Computed values

- NiIrZnSn in F-43m: r²SCAN atomic volume 15 Å³/atom
- Pd4Ag3Au in I4/mmm: r²SCAN atomic volume 16 Å³/atom
- Ba3Am2O7 in I4/mmm: r²SCAN atomic volume 18 Å³/atom
- CoAsP in P21: r²SCAN atomic volume 14 Å³/atom
- Ba12PtAg6 in R-3: r²SCAN atomic volume 46 Å³/atom
- VBr4 in P-42m: r²SCAN+U+rVV10 atomic volume 33 Å³/atom
- Ba2CaPd3Sb4 in P-4m2: r²SCAN+rVV10 atomic volume 26 Å³/atom
- Ba4Pb2Zn4B14O31 in P1: r²SCAN atomic volume 12 Å³/atom
- FeRhPt2 in Cmmm: r²SCAN atomic volume 14 Å³/atom
- Mg7PtGe2 in P3m1: r²SCAN atomic volume 20 Å³/atom
- ZrCuSi2 in I4/mmm: r²SCAN atomic volume 16 Å³/atom
- CaRhIn in P-62m: r²SCAN atomic volume 22 Å³/atom
- Rb2LiPuBr5 in Cmc21: r²SCAN+U atomic volume 35 Å³/atom
- struvite-type TlMgPO4·6H2O: r²SCAN+rVV10 atomic volume 9 Å³/atom
- LiWMoO3(PO4)2 in Cm: r²SCAN+U atomic volume 12 Å³/atom
- YAu2ZnGa in I-4m2: r²SCAN atomic volume 19 Å³/atom
- Cs2NaCuCl6 in Fm-3m: r²SCAN+rVV10 atomic volume 26 Å³/atom
- BaCaFeF7 in P2/c: r²SCAN+U atomic volume 14 Å³/atom
- ZrNiRh2 in P4/mmm: r²SCAN atomic volume 15 Å³/atom
- YZrAs2 in R-3m: r²SCAN atomic volume 22 Å³/atom
- RbAc2AlS5 in I4/mcm: r²SCAN+rVV10 atomic volume 26 Å³/atom
- tetragonal BaC2: r²SCAN atomic volume 23 Å³/atom
- BaPt4P6 in C2/c: r²SCAN atomic volume 18 Å³/atom
- La4TiSn8 in Pmm2: r²SCAN atomic volume 29 Å³/atom
- Cu2SnI4 in C2/m: r²SCAN+rVV10 atomic volume 34 Å³/atom
- CaAu5 in F-43m: r²SCAN atomic volume 20 Å³/atom
- YNiRh2B in P4/mmm: r²SCAN atomic volume 14 Å³/atom
- SnRuSbO6 in P42nm: r²SCAN atomic volume 12 Å³/atom
- Ti8Nb6Al in R-3: r²SCAN atomic volume 17 Å³/atom
- NaNi(NO3)2 in R-3: r²SCAN+U atomic volume 11 Å³/atom
- Ga27As25N2 in P1: r²SCAN atomic volume 22 Å³/atom
- Mg4Cu3 in I4/mmm: r²SCAN atomic volume 17 Å³/atom